Within DFT (PBE), silver cadmium iodide (I-4) is found to have a cell volume per atom of 39.9 A^3/atom.